Q: What does GGA-PBEsol give for ordered Ge0.2Si0.8 [R3m, no. 160] (-1.5% uniaxial deformation along [11-20])?
A: The mean transverse strain is 0.315 %.

Q: What does GLLB-SC give for Al2As2GaP [P3m1, no. 156] (at 4.5 GPa)?
A: The calculated band gap is 2.14 eV.